First-principles data

Calculations on one H2O molecule in amorphous SiO<sub>2</sub> (densified) (passing through a ring of 7 Si and 7 O at one periodic cell's bottleneck, centred 2.16 Å from the nearest atom of the undisturbed structure, closest contact 1.87 Å between H of the gas and O of the glass) with rev-vdW-DF2 on r²SCAN+rVV10 geometries (remark: not checked against measurements; the glass is a bond-switching model; a lower path may be missing) yield an energy barrier for permeation from the gas phase to the highest saddle point on the most favourable path through the glass of 0.72 eV and an E<sub>TS</sub> − E<sub>min</sub> for diffusion (TS: highest point of the easiest path through the glass, min: lowest-energy site) of 1.03 eV.
Calculations on ion-pair production in the gas phase (e + W(OH)3 → W(OH)2⁺ + OH⁻ + e) with CCSD(T)//ωB97X-D3(BJ) (remark: not checked against measurements; a ground state's spin is unsure) yield a thermodynamic threshold (T = 0 K) of 9.41 eV.
With HSE06 on r²SCAN geometries, we obtain for an O atom (bonded to 2 Ga; to 1 In and 2 Ga without the defect; 2.39 Å from the defect) at an O vacancy holding one H (charge +1; as H on metal; the missing O was bonded to 1 In and 2 Ga; nearest metals Ga at 2.1 Å, In at 2.3 Å, Ga at 2.7 Å, Ga at 3.3 Å and In at 3.5 Å) in In-Ga-O in the amorphous phase (In:Ga at. ratio 3:1) (remark: such values missed their lab check; a learned potential made the glass) a ¹⁷O NMR quadrupolar coupling parameter C_Q of -4.74 MHz.
Calculations on the reaction Ni(CH2CHCH2)(Cp)* → Ni(cyclo[CCHCHCHCH])(CH2CHCH2)* + H* on Al/Ni-terminated NiAl(110) with harmonic transition-state theory on rev-vdW-DF2 (remark: this method missed its lab check on barriers) yield a log10 k<sub>fwd</sub> (s⁻¹) at 200 °C of 5.0, a log10 k<sub>fwd</sub> (s⁻¹) at 300 °C of 6.2, a log10 k<sub>fwd</sub> (s⁻¹) at 400 °C of 7.1, a log10 of the site-normalized backward rate constant in s⁻¹ at unit coverages, 300 °C of -1.2 and a log10 of the reaction probability per incident gas molecule at 300 °C of -5.5.
Calculations on wurtzite AlN with Hf on 6.25% of the cation sites and compensating vacancies on 2.08% of the cation sites ((0001) film at 0% biaxial strain, one quasi-random Al44Hf3N48 cell) with LDA (remark: the same calculation in r2SCAN+rVV10 missed its lab check) yield a k_t² of 10.8 %.
With r²SCAN, we obtain for the recoil ejection of GeH from the surface of H:Si<sub>0.5</sub>Ge<sub>0.5</sub>(100)-2×1 with one terminal H on each of the two atoms of every dimer (kick along the outward normal to the group GeH as a whole, which has 1 Ge-Ge and 2 Ge-Si bonds to the surface and whose Ge lies 1.46 Å below the highest atom, 1.22 nm² cell at 0 K) (remark: not checked against measurements) a frozen-fragment dissociation energy for loss of neutral GeH of 6.24 eV.
With r²SCAN+rVV10, we obtain for tetragonal (P42/nmc) HfO<sub>2</sub> doped with 6.25 at.% Ce (cation basis) (-1% biaxial strain relative to the polar phase's (001) plane, lowest-energy orientation for this phase, one Hf<sub>30</sub>Ce<sub>2</sub>O<sub>64</sub> SQS cell) (remark: this method missed its lab check) a total energy difference with respect to the Pca2_1 ferroelectric film of 67.4 meV per formula unit.
Calculations on the reaction Si (adatom) + Ga (top layer) → Si (top layer) + Ga (adatom) (an adatom's exchange into the top layer) on bare GaP(110) (1.25 nm² surface cell) with rev-vdW-DF2//r²SCAN+rVV10 (remark: not checked against measurements) yield a forward activation energy of 0.51 eV, a reverse barrier height E<sub>b</sub>,rev of 1.59 eV and a maximum uphill energy along the reaction pathway, from any state to any later one of 0.55 eV.
Calculations on the gas-phase reaction of RuCl2(CO)2 with Si2H6 giving the oxidative-addition product Ru(SiH3)2Cl2(CO)2 with r²SCAN-D4//ωB97X-D3(BJ) (remark: the same calculation in ωB97M-V missed its lab check on activation energies) yield an activation enthalpy ΔH‡ at 298 K for the triplet pathway from isolated reactants of 67.6 kJ/mol.
Calculations on the gas-phase reaction GeF4(NH3) → GeF4 + NH3 with CCSD(T)//PBE0-D3(BJ) (remark: not checked against measurements) yield a bond-breaking enthalpy at 298 K of 65.4 kJ/mol.
With harmonic transition-state theory on r²SCAN+rVV10//rev-vdW-DF2, we obtain for the reaction Si2H6* → SiH3SiH2* + H* on Rh(111) precovered with 4.0 Cl per nm² (1.01 nm² cell) (remark: the same calculation in rev-vdW-DF2 missed its lab check on clean surfaces' barriers; any barrier to entering the layer is left out; the saddle is mainly another motion than the bond's breaking; the slab's lower magnetic state isn't used) a base-10 logarithm of the reaction probability per incident gas molecule at 300 °C, if not blocked by the layer of 0.0.
With HSE06 on r²SCAN+rVV10 geometries, we obtain for a 5-layer stack of WS2 in AbA CaC AbA BcB CbC stacking (stacking order: bottom → top, anions: uppercase) (remark: not checked against measurements) a mean electrostatic potential at the atomic positions in layer 2 referenced to that in layer 1 (bottom layer counted first) of 54.3 mV, a mean electrostatic potential at the atomic positions in layer 3 referenced to that in layer 2 (bottom layer counted first) of -49.0 mV, a mean electrostatic potential at the atomic positions in layer 4 referenced to that in layer 3 (bottom layer counted first) of -49.8 mV and a mean electrostatic potential at the atomic positions in layer 5 referenced to that in layer 4 (bottom layer counted first) of -6.8 mV.
With r²SCAN, we obtain for cleavage through a sheet of interstitial N in the (111) plane of Al [Fm-3m] (3.63 N per nm² or 1 per 4 primitive cells of the plane, neutral cell, cut between atomic planes 2.30 Å apart, with N on the relaxed surface after cleaving) a Bader charge on N of -2.30 e, a shortest nitrogen-aluminum distance of 1.826 angstrom and a height of nitrogen relative to the outermost substrate atom of 0.72 angstrom.
With harmonic transition-state theory on rev-vdW-DF2, we obtain for CO(ads) → C(ads) + O(ads) on Al<sub>3</sub>Sc(111) with Al/Sc termination (remark: this method missed its lab check on barriers; an adsorbed atom has sunk below the surface; no saddle, as the path falls straight to the products) a log10 of the site-normalized backward rate constant in s⁻¹ at unit coverages, 300 °C of -12.2.
Calculations on the reaction Si-H* + HfCp(NMe2)3 → Si-NMe2* + HfH(C5H5)(NMe2)2 (HfCp(NMe2)3 = (cyclopentadienyl)tris(dimethylamido)hafnium) on Si(100)-(2×1), with one H on each dimer atom (1.18 nm² cell, gas at 10 Pa) with transition-state theory on HSE06-D3(BJ)//r²SCAN+rVV10 (remark: r2SCAN+rVV10 missed its lab check on sticking probabilities; a lower path may exist; with estimated vibrations) yield a log10 of the site-normalized net reaction rate in s⁻¹ at 150 °C, with competing channels neglected of -7.3, a log10 of the site-normalized net reaction rate in s⁻¹ at 250 °C, with competing channels neglected of -6.4, a log10 of the site-normalized net reaction rate in s⁻¹ at 350 °C, with competing channels neglected of -5.7 and a log10 of the site-normalized net reaction rate in s⁻¹ at 450 °C, with competing channels neglected of -5.2.
Calculations on the reaction O-H* + O-MoF5* → (O)2MoF4* + HF (later ligand exchange; following O-H* + MoF6 → O-MoF5* + HF; the grafted Mo is bonded to one O and one OH of the surface) on amorphous InGaZnO4 with 6.9 OH per nm² (1.16 nm² cell) with r²SCAN+rVV10 (remark: not checked against measurements; one patch of a glass that a learned potential made) yield a reaction energy to the separated products of 1.07 eV, a best-site reaction energy, products separated of 0.76 eV, a reaction energy to the adsorbed products, before desorption of 0.64 eV and an E<sub>des</sub> (product) of 0.43 eV.
With harmonic transition-state theory on r²SCAN+rVV10//rev-vdW-DF2, we obtain for the reaction Al(N(CH3)2)(hfac)* → Al(N(CH3)2)* + hfac* on Al-terminated θ-CuAl2(001) (hfac: hexafluoroacetylacetonate) (remark: the same calculation in rev-vdW-DF2 missed its lab check on barriers; the surface itself rearranges; the barrier may be too low, as DFT didn't follow the whole path; the barrier may be far too high, as the path may not begin at the reactant's lowest pose) a log10 of the site-normalized backward rate constant in s⁻¹ at unit coverages, 300 °C of 6.4.
Calculations on the second intermediate in the aqueous cleavage of the B-N bond of B(NH2)(OH)-NHB(NH2)2 (a cluster model of boron nitride) by HF2⁻ (3 further explicit waters, etchant at 1 mol/L, associative path; at this point: adduct) with ωB97M-V/SMD//B3LYP-D4 yield a B–N(leaving group) Wiberg bond index of 0.64, an IAO charge on the central B atom of 0.91 e, a net atomic charge of the leaving N from IAO population analysis of -0.74 e and a Wiberg bond index of the newly formed B–F bond of 0.70.
Calculations on Ru(0001), with a quarter layer of O in hcp hollows (2×2), after adsorbing 7.9 Cl per nm² (1.01 nm² cell) with r²SCAN+rVV10 yield an average Bader charge on added Cl atoms coordinated to 1 Ru of -0.45 e and a mean Cl-Ru bond distance for added Cl coordinated to 1 Ru of 2.298 angstrom.
With ωB97M-V/SMD//B3LYP-D4, we obtain for the hydrolysis of the Si–C bond of SiF<sub>3</sub>-CH<sub>3</sub> (a low-k organosilicate cluster model) in aqueous solution (1 further explicit water, in pure water, associative path) (remark: this method missed its lab check; a lower path may exist) a gas-phase electronic energy term in the Gibbs free energy barrier ΔG‡ at 25 °C of 160.5 kJ/mol, a contribution of implicit solvation to the free energy of activation at 25 °C of -25.6 kJ/mol, a ZPE part of the Gibbs barrier (25 °C) of 2.7 kJ/mol, a thermal enthalpy contribution to ΔG‡ at 25 °C of -5.9 kJ/mol and an entropy correction (-TΔS) to the Gibbs activation energy at 25 °C of 49.3 kJ/mol.
Calculations on wurtzite AlN with 4.17% Dy on the cation sublattice (zero pressure, one Al<sub>46</sub>Dy<sub>2</sub>N<sub>48</sub> SQS) with r²SCAN+rVV10 yield a static dielectric tensor component ε<sub>11</sub> = ε<sub>22</sub> at constant strain (3 ∥ c) of 8.11 and a static dielectric constant parallel to c at constant strain, ε<sub>∥</sub>^S of 9.60.
With rev-vdW-DF2//r²SCAN+rVV10, we obtain for the reaction SnCl2* + 2 F* → Sn vacancy + SnF2Cl2(g) at a top Sn atom (originally bonded to 6 F) on SnF<sub>4</sub> (001) (1.65 nm² surface cell) (remark: not checked against measurements; a state may be metastable) an etch product desorption energy of 2.49 eV.
Calculations on Cl elimination from cyclo[C(CH<sub>2</sub>CH<sub>3</sub>)(SiCl)CHCHCHCH]* to give cyclo[C(CH<sub>2</sub>CH<sub>3</sub>)(Si)CHCHCHCH]* + Cl* on the Si-terminated (011) face of IrSi (b < a < c) with RPBE//rev-vdW-DF2 (remark: not checked against measurements) yield a reaction energy E<sub>rxn</sub>, non-interacting separate adsorbates of -0.34 eV.
With r²SCAN+rVV10, we obtain for the initially bare bixbyite Y<sub>2</sub>O<sub>3</sub>(111) surface at an adsorbed HCl coverage of 6.2 nm⁻² (1.94 nm² surface cell) (remark: a rebuilt layer, which a real surface needn't reach) an average Bader charge on added H atoms coordinated to 1 O of 0.60 e and a mean H-O bond distance for added H coordinated to 1 O of 0.971 angstrom.
With ωB97M-V/SMD//B3LYP-D4, we obtain for aqueous Ge-Sn scission with HF as the etching species (GeH<sub>2</sub>(OH)-SnH<sub>3</sub> cluster for GeSn) (3 added explicit waters, c(etchant) = 1 mol/L, along the associative path) (remark: this method missed its lab check) an electronic energy change from the isolated reactants to the product complex of -30.5 kJ/mol.
With r²SCAN-D4/SMD//B3LYP-D4, we obtain for Nb–N bond scission by H3PO4(aq) in the NbO(OH)2-NHNbO(OH)2 cluster model of an oxidized Nb nitride surface (1 M etchant, 3 extra explicit solvent waters, competing path to the lowest found, bond from metal to incoming group forms first) (remark: this method missed its lab check; the metal has fewer neighbors than in many solids, so may react far more easily than its film; the metal may hold too few waters; ωB97M-V's barriers on metals are below measured ones; forms with a further bridge, which can be much lower, were left out) a Gibbs free energy of activation ΔG‡ at 25 °C for the greatest climb from the reactants or any previously reached minimum of 36.6 kJ/mol.
Calculations on the gas-phase dissociative electron attachment e⁻ + Zr(OtBu)3 → Zr(OtBu)2 + OtBu⁻ with ωB97M-V//ωB97X-D3(BJ) (remark: not checked against measurements; spin-contaminated) yield a thermodynamic threshold (T = 0 K) of 3.46 eV.
Calculations on the CH<sub>2</sub> + O → CH + OH reaction with all species adsorbed on W(110) with RPBE//rev-vdW-DF2 yield a barrier height from the separately adsorbed reactants of 1.21 eV.
With r²SCAN-D4//ωB97X-D3(BJ), we obtain for electron-impact ion-pair formation from gas-phase InH<sub>3</sub>(NH<sub>3</sub>) producing InH<sub>3</sub>⁻ and NH<sub>3</sub>⁺ (remark: not checked against measurements) a thermodynamic threshold (T = 0 K) of 10.02 eV.
With HSE06 ΔSCF on r²SCAN+rVV10 geometries, we obtain for a C atom (bonded to H, O and 2 C) of intact adsorbed iPrOH on amorphous HfO2 with 6.7 OH per nm² (coverage 0.84 per nm²) (remark: its lab check passed, but had no case like this; one small patch, and a learned potential made the glass) a C 1s core-electron binding energy (CEBE) from the adsorbate-free substrate's vacuum level on a scale anchored to one measured line of 291.46 eV.
Calculations on polar orthorhombic (Pca21) ZrO<sub>2</sub> with Te on 6.25% of the cation sites (cell and ions relaxed to zero stress, single Zr<sub>30</sub>Te<sub>2</sub>O<sub>64</sub> SQS cell, single-domain state, 1 along the long axis, 3 along P measured from the fluorite phase) with HSE06 (remark: not checked against measurements) yield a piezoelectric tensor component d<sub>33</sub> of -0.8 pm/V, a piezoelectric tensor component d<sub>31</sub> of -4.8 pm/V, a piezoelectric tensor component d<sub>32</sub> of -2.0 pm/V, a piezoelectric tensor component d<sub>15</sub> of -4.0 pm/V, a piezoelectric tensor component d<sub>24</sub> of 7.1 pm/V and a thin-film piezoelectric coefficient d33,f along c, substrate-clamped of -2.66 pm/V.
Calculations on the CHCHCCHCH adsorbate on the Co/Si-terminated CoSi<sub>2</sub>(110) facet with optB88-vdW//rev-vdW-DF2 (remark: the same calculation in rev-vdW-DF2 missed its lab check) yield a formation energy with CH<sub>4</sub>(g) and H<sub>2</sub>(g) as reference states of 4.50 eV.